DFT results

Within PBE+D3, B1 KBr is found to have a m_e* of 0.39 m₀. As measured, it has an electron mass of 0.7 m_e (polaron mass, low temperature, cyclotron resonance).

Within MACE-MPA-0 (machine-learned potential), MnVNP (Cc) (remark: without LO-TO splitting) is found to have a maximum zone-center phonon frequency (no LO-TO splitting) of 493 cm^-1.

NiTiSi4 (F222) (at 20 GPa) was studied in PBEsol, where its volume per atom equals 11.7 Å³/atom.

ZrSiS (P4/nmm) (-0.8% biaxial strain in the (110) plane) was studied in PBEsol, where its lowest zone-center optical phonon frequency (negative if imaginary) equals 131.9 cm^-1.

Within LDA, HfSi2O6 (C222) is found to have a calculated smallest direct gap of 5.038 eV.

CoIr (R-3m) (+0.5% isotropic strain within the (0001) plane) was studied in PBEsol, where its total magnetic moment per atom equals 0.00 μB/atom.

Within SCAN, PtCo2VSi2 (P2_1/m) is found to have a density of states N(E) averaged over approximately E_F ± 0.4 eV of 0.723 states/eV per atom.

Within PBE, Sn2Cu3Ag3 (Pmm2) (-1.5% isotropic strain within the (100) plane) is found to have a volume per atom of 16.9 Å³/atom.

Within LAK, TiHfPb2O6 (P4mm) is found to have a heat of formation of -2.81 eV/atom.

PdTe2 (P-3m1) (at 1.5 GPa) was studied in PBEsol, where its lowest zone-center optical phonon frequency (negative if imaginary) equals 75.03 cm^-1.

Ti4HfN5 (R-3m) (+2% isotropic strain within the (0001) plane) was studied in PET-OMAD-S (machine-learned potential), where its volume per atom equals 9.9 Å³/atom.

Co3Cu (P-3m1) was studied in PET-OMat-S (machine-learned potential), where its compression modulus equals 164 GPa.

WSTe (Pm) (under biaxial strain of +2% in the (001) plane, other dimensions fixed) was studied in rev-vdW-DF2, where its total energy per atom referenced to zero strain equals 10.63 meV atom⁻¹ and its average in-plane stress (σ_xx + σ_yy)/2 (tensile > 0) equals 3.844 GPa.

GeBi2Sb2Te7 (P-3m1) was studied in rev-vdW-DF2, where its heat of formation equals -0.16 eV/atom.

MnTe (Fm-3m) was studied in PBEsol, where its a-axis length equals 5.589 Å, its theoretical density equals 6.946 g cm⁻³ and its avg. NN distance r_NN equals 2.794 Å. Experimentally, MnTe (hexagonal, P63/mmc) has a density of 6 g/cm³ (298 K).

Ga3Mg (Pm-3m) was studied in r²SCAN, where its volume per atom equals 17.8 Å³/atom.

Within RPBE, GaSrLiP2 (I-4m2) is found to have a volume per atom of 20.9 Å³/atom.

Within PBEsol, PbGa4Si (R3m) (+1% [0001] uniaxial strain) is found to have a density of states N(E) averaged over approximately E_F ± 0.2 eV of 0.427 states/eV per atom, a total energy per atom referenced to zero strain of 0.080 meV atom⁻¹ and a σ (uniaxial, tension positive) of 0.312 GPa.

PtIrW2 (Pmm2) was studied in PET-MAD-S 1.6 (machine-learned potential), where its compression modulus equals 275 GPa.

Ni4TiGeO8 (F-43m) was studied in mBJ (remark: not the ground state), where its total magnetic moment per atom equals 0.57 μB/atom.

NiCoFeTi (Pmm2) was studied in PBEsol, where its theoretical density equals 7.849 g cm⁻³, its avg. NN distance r_NN equals 2.485 Å, its a-axis length equals 2.757 Å, its lattice parameter b equals 3.292 Å, its length of lattice vector c equals 5.158 Å and its ⟨d⟩ from the Ti site to its 12 NNs equals 2.576 Å.

ZnSe (F-43m) (same cell size and shape as ZnS) was studied in GW (G0W0 from PBE), where its calculated smallest direct gap equals 3.166 eV. When unstrained ZnSe (wurtzite, P63mc) is measured, the band gap is 2.8 eV.

LiAlS2 (P3m1) was studied in r²SCAN (remark: doubtful), where its harmonic mean of the directional hole effective masses equals 0.966 m₀.

Within PBEsol, TaAs (I41md) (on the lattice of TaP) is found to have an avg. NN distance r_NN of 2.516 Å and a ⟨d⟩ from the As site to its 6 NNs of 2.517 Å.